Compound & Symmetry & Theory & Result \\
\hline
tetragonal Ti2Fe3Al & P4/mmm & r²SCAN & states at the Fermi level per eV per atom of its element (Ti 3d) 0.31; states at the Fermi level per eV per atom of its element (Fe 3d) 0.93; states at the Fermi level per eV per atom of its element (Al 3p) 0.24 \\
tetragonal Y4SbTe7 & P-4m2 & r2SCAN+rVV10 & states at the Fermi level per eV per atom of its element (Y 4d) 0.073; states at the Fermi level per eV per atom of its element (Sb 5s) 0.024; states at the Fermi level per eV per atom of its element (Sb 5p) 0.32; states at the Fermi level per eV per atom of its element (Te 5s) 0.011; states at the Fermi level per eV per atom of its element (Te 5p) 0.12 \\
monoclinic ZrNbSe4 & P2/m & r2SCAN+rVV10 & states at the Fermi level per eV per atom of its element (Zr 4d) 0.45; states at the Fermi level per eV per atom of its element (Nb 4d) 1.25; states at the Fermi level per eV per atom of its element (Se 4p) 0.16 \\
orthorhombic CaOs4Si2 & Cmmm & r²SCAN & states at the Fermi level per eV per atom of its element (Ca 3d) 0.088; states at the Fermi level per eV per atom of its element (Os 5d) 0.22; states at the Fermi level per eV per atom of its element (Si 3p) 0.057 \\
hexagonal CaPd2In & P63/mmc & r²SCAN & states at the Fermi level per eV per atom of its element (Ca 3d) 0.27; states at the Fermi level per eV per atom of its element (Pd 4d) 0.17; states at the Fermi level per eV per atom of its element (In 5s) 0.075; states at the Fermi level per eV per atom of its element (In 5p) 0.62 \\
tetragonal TbZnSn2 & P4/nmm & r²SCAN & states at the Fermi level per eV per atom of its element (Tb 5d) 0.61; states at the Fermi level per eV per atom of its element (Zn 3d) 0.010; states at the Fermi level per eV per atom of its element (Sn 5s) 0.040; states at the Fermi level per eV per atom of its element (Sn 5p) 0.34 \\
orthorhombic TbNi4Si & Cmmm & r²SCAN & states at the Fermi level per eV per atom of its element (Tb 5d) 0.45; states at the Fermi level per eV per atom of its element (Ni 3d) 0.54; states at the Fermi level per eV per atom of its element (Si 3p) 0.36 \\
tetragonal MgNi5Sb & P4/mmm & r²SCAN & states at the Fermi level per eV per atom of its element (Ni 3d) 0.72; states at the Fermi level per eV per atom of its element (Sb 5s) 0.032; states at the Fermi level per eV per atom of its element (Sb 5p) 0.26 \\